Simulation summary

Task: estimate the DFT-HSE06 result for the complex formed by S substituting for O and C substituting for O (SO–CO) in monoclinic hafnium oxide (charge -1, spin 1/2, on the O site with 4 Hf at a mean 2.20 Å and the O site with 3 Hf at a mean 2.08 Å, about C1 symmetry, nucleus: Hf with 6 O at 2.08 to 2.31 Å and 1 C at 2.17 Å, 2.17 Å from the atom with the most spin) (remark: this charge is never the stable one; the isotropic part lacks core polarization).
Answer: A_iso(¹⁷⁷Hf) 187 MHz and axial part (A∥ − A_iso)/2 of the ¹⁷⁷Hf hyperfine tensor 14.3 MHz